Experiment gives unstrained CaCl2 (hydrophilite, Pnnm) a refractive index of 1.605 (at 589 nm). When orthorhombic calcium chloride in Pnnm (+2% biaxial (100) strain at constant perpendicular cell length) is calculated with GGA-PBEsol, the lowest zone-center optical phonon frequency (negative if imaginary) is 28.80 cm⁻¹, the mean clamped-ion dielectric constant is 2.807 and the n_∞ (orientational average) is 1.675. We ran PET-OMat-S (machine-learned potential) on Ga5In5CoLa2 in I-4m2 and found that its lowest zone-center optical phonon frequency (negative if imaginary) is 24.45 cm⁻¹. We ran SevenNet-0 (machine-learned potential) on AlBiSc2O6 in R3 and found that its lowest zone-center optical phonon frequency (negative if imaginary) is 116.3 cm⁻¹. We ran r²SCAN on Al2Zn in P-3m1 (-3% biaxial strain parallel to (0001)) (remark: doubtful: the k-mesh, or the interpolation on it, may be too coarse) and found that its lowest zone-center optical phonon frequency (negative if imaginary) is 95.60 cm⁻¹.